First-principles data

| Crystal | Space group | Case | Theory | Computed minimum direct band gap [eV] |
|---|---|---|---|---|
| BeF2 | Fm-3m | - | HSE06@PBE | 9.849 |
| tetragonal tantalum niobium oxide (TaNbO5) | No. 107 | 8 GPa | PBEsol | 1.443 |